Simulation summary

| formula | space group | case | theory | Seebeck coefficient S at T = 300 K and doping concentration 1e+18 cm⁻³ [μV/K] | Seebeck coefficient S at T = 300 K and doping concentration 1e+19 cm⁻³ [μV/K] | Seebeck coefficient S at T = 300 K and doping concentration 1e+20 cm⁻³ [μV/K] | Seebeck coefficient S at T = 300 K and doping concentration 1e+21 cm⁻³ [μV/K] |
|---|---|---|---|---|---|---|---|
| BiAgP2S6 | P-1 | conduction electrons | HSE06+SOC | -423 | -231 | -80 | -18 |